DFT results

r2SCAN meta-GGA predicts that Au4CuPd3 (010) (space group C2/m, no. 12) (slab thickness = 10.0 Å) has a surface energy per unit area of 1.39 J/m².
DFT-LDA gives AlMn2Zn (space group P4/mmm, no. 123) (remark: doubtful: it includes the strain energy of another functional's geometry) an excess enthalpy over a mechanical mixture of Pm-3m MnAl and Pm-3m MnZn of 5.750 meV/atom.
DFT (PBEsol) predicts that As3Sc5Se3 (space group Pmm2, no. 25) has a θ_D^el of 119.7 K.
PBE0 predicts that monoclinic LaO4Ta (space group P21/c, no. 14) has a calculated max. energy gap near E_F of 5.779 eV and a calculated occupied-unoccupied gap of 5.779 eV.
HISS gives NOSc2 (001) (space group C2/c, no. 15) (slab thickness = 11.1 Å) a calculated bandgap of 0.00 eV.
PET-OMat-S (machine-learned potential) gives Al2Cu3Mo (space group C2, no. 5) (remark: doubtful: the cell and its end members may not have kept one structure) an excess enthalpy over a mechanical mixture of R32 MoAl5 and R32 MoCu5 of -37.85 meV/atom.
r2SCAN+rVV10 gives neutral tungsten on the selenium site (site 5 of 6) in S2Se6TaW3 (space group Pm, no. 6) (supercell size: 24 atoms, reference: pure elements) an E_form of 5.73 eV.
DFT (PBEsol) gives MgSr5 (space group P-62m, no. 189) a formation energy of 0.04 eV per atom.
DFT (PBEsol) gives the (110) surface of Ti2MoPd (space group Fm-3m) (6.6 Å film) an electronic density of states near the Fermi level (within about 0.2 eV) of 0.977 states/eV per atom.
PET-MAD-S 1.6+D3(BJ) (machine-learned potential) gives GaGeS3 (space group P-31m) an average volume per atom of 20.3 Å³/atom.
r2SCAN meta-GGA predicts that platinum incorporated on the gold sublattice (site 1 of 3) in Au3O6Sc (space group P-1, no. 2) (substituted fraction x = 1/9) has an energy of substitution of -0.59 eV.
PET-OMat-S (machine-learned potential) predicts that arsenic incorporated on the silicon sublattice (site 1 of 2) in AgCaLaSi3 (space group Fmmm, no. 69) (substituted fraction x = 1/12) has an energy of substitution of -0.10 eV.
SOGGA predicts that Pd3Sc2Sn2 (space group R3m, no. 160) has an electronic density of states near the Fermi level (within about 0.2 eV) of 0.670 states/eV per atom.
DFT (PBEsol) gives the neutral silver vacancy (site 2 of 5) in Ag7Au5 (space group Pmm2, no. 25) (36-atom supercell, Ag-rich conditions) an E_form of 1.07 eV.
HSEsol gives Al2Co (space group P4/mmm, no. 123) an electronic density of states near the Fermi level (within about 0.4 eV) of 0.292 states/eV per atom.
r2SCAN meta-GGA predicts that CsH4KPd (space group I-4m2, no. 119) has a calculated bandgap of 2.84 eV.